Calculated properties

Q: What does r²SCAN give for tetragonal Al3NSb2 in No. 119?
A: The DOS within ~0.2 eV of E_F is 0.096 states/eV per atom.

Task: estimate the BLYP result for orthorhombic ScAu4In in No. 65.
Answer: DOS within ~0.2 eV of E_F 0.371 states/eV per atom

Q: What does HSE give for tetragonal In2NAs in No. 115 (-1.6% (001) biaxial strain)?
A: The DOS within ~0.2 eV of E_F is 0.131 states/eV per atom.

Q: What does r2SCAN+rVV10 give for tetragonal SrNiRuGe2 in No. 119 (under biaxial strain of +3% in the (001) plane, other dimensions fixed)?
A: The DOS within ~0.2 eV of E_F is 0.454 states/eV per atom, the E_strained − E_unstrained is 24.96 meV/atom and the average in-plane stress (σ_xx + σ_yy)/2 (tensile > 0) is 6.579 GPa.